Computed values

When La3ScIn4 in P4/mmm is calculated with DFT-r2SCAN, the nearest neighbours (Sc–In) is 3.11 Å and the nearest neighbours (La–In) is 3.41 Å. We ran r2SCAN+rVV10 on AmTe2O5Br in I4/mmm and found that its nearest neighbours (Te–O) is 1.91 Å, its nearest neighbours (Am–O) is 2.57 Å and its nearest neighbours (Te–Br) is 3.33 Å. We ran DFT-r2SCAN on SrAu6Ge4 in I-42m and found that its nearest neighbours (Au–Ge) is 2.50 Å and its nearest neighbours (Sr–Ge) is 3.18 Å. When C16H20Mo6N6NiO22 in P-1 is calculated with r2SCAN+rVV10, the nearest neighbours (Ni–O) is 1.97 Å. We ran DFT-r2SCAN on Na2AgNpSe4 in P2/m and found that its nearest neighbours (Ag–Se) is 2.74 Å, its nearest neighbours (Np–Se) is 2.75 Å and its nearest neighbours (Na–Se) is 2.97 Å. When Sc6FeGe2 in P-62m is calculated with DFT-r2SCAN, the nearest neighbours (Sc–Fe) is 2.67 Å and the nearest neighbours (Sc–Ge) is 2.81 Å. We ran DFT-r2SCAN on Ag6Zn2Al3 in R-3m and found that its nearest neighbours (Ag–Zn) is 2.75 Å and its nearest neighbours (Ag–Al) is 2.79 Å. When FeCoGa2 in P4/mmm is calculated with DFT-r2SCAN, the nearest neighbours (Co–Ga) is 2.51 Å and the nearest neighbours (Fe–Ga) is 2.51 Å. We ran DFT-r2SCAN on LiAcMgSe3 in P21/m and found that its nearest neighbours (Li–Se) is 2.45 Å, its nearest neighbours (Mg–Se) is 2.68 Å and its nearest neighbours (Ac–Se) is 3.10 Å. We ran DFT-r2SCAN on CaMgAuAl in Amm2 and found that its nearest neighbours (Au–Al) is 2.67 Å, its nearest neighbours (Mg–Au) is 2.70 Å and its nearest neighbours (Ca–Au) is 2.89 Å. We ran DFT-r2SCAN on Bi4Cu4Se9 in Pnma and found that its nearest neighbours (Cu–Se) is 2.37 Å and its nearest neighbours (Bi–Se) is 2.70 Å. We ran DFT-r2SCAN on Sc2InP in R-3m and found that its nearest neighbours (Sc–P) is 2.58 Å and its nearest neighbours (Sc–In) is 3.13 Å. We ran DFT-r2SCAN on Hf2Ni2Pt in P4/mbm and found that its nearest neighbours (Ni–Ni) is 2.41 Å, its nearest neighbours (Hf–Ni) is 2.53 Å and its nearest neighbours (Ni–Pt) is 2.72 Å. When ZrTiCSe in P-6m2 is calculated with DFT-r2SCAN, the nearest neighbours (Ti–C) is 2.21 Å, the nearest neighbours (Zr–C) is 2.31 Å, the nearest neighbours (Ti–Se) is 2.65 Å and the nearest neighbours (Zr–Se) is 2.78 Å. When La2Mg16Bi in R3m is calculated with DFT-r2SCAN, the nearest neighbours (Mg–Mg) is 2.94 Å, the nearest neighbours (Mg–Bi) is 3.00 Å, the nearest neighbours (La–Bi) is 3.45 Å and the nearest neighbours (La–Mg) is 3.59 Å. When Rb2NpZrO6 in Fm-3m is calculated with DFT-r2SCAN, the nearest neighbours (Np–O) is 2.08 Å, the nearest neighbours (Zr–O) is 2.12 Å and the nearest neighbours (Rb–O) is 2.98 Å. We ran DFT-r2SCAN on Zr2Zn7 in R-3m and found that its nearest neighbours (Zn–Zn) is 2.51 Å and its nearest neighbours (Zr–Zn) is 2.96 Å. When BaRh2GaAs in I4mm is calculated with DFT-r2SCAN, the nearest neighbours (Rh–As) is 2.42 Å, the nearest neighbours (Rh–Ga) is 2.45 Å and the nearest neighbours (Ba–As) is 3.43 Å. We ran DFT-r2SCAN on Y5AgSi2 in I4/mcm and found that its nearest neighbours (Si–Si) is 2.60 Å, its nearest neighbours (Y–Si) is 2.98 Å and its nearest neighbours (Y–Ag) is 3.20 Å. When BiMgRuO6 in P-31c is calculated with DFT-r2SCAN, the nearest neighbours (Ru–O) is 1.94 Å, the nearest neighbours (Bi–O) is 2.13 Å and the nearest neighbours (Mg–O) is 2.16 Å. We ran DFT-r2SCAN on Dy3CuSnSe7 in P63 and found that its nearest neighbours (Cu–Se) is 2.33 Å, its nearest neighbours (Sn–Se) is 2.53 Å and its nearest neighbours (Dy–Se) is 2.84 Å. When TiNb2Rh in P4mm is calculated with DFT-r2SCAN, the nearest neighbours (Ti–Rh) is 2.75 Å, the nearest neighbours (Nb–Rh) is 2.77 Å and the nearest neighbours (Ti–Nb) is 2.78 Å. We ran r2SCAN+rVV10 on PbHoInBr6 in P-31c and found that its nearest neighbours (Ho–Br) is 2.78 Å, its nearest neighbours (Pb–Br) is 3.02 Å and its nearest neighbours (In–Br) is 3.24 Å. When La6RuIn2 in P-62m is calculated with DFT-r2SCAN, the nearest neighbours (La–Ru) is 2.90 Å and the nearest neighbours (La–In) is 3.42 Å.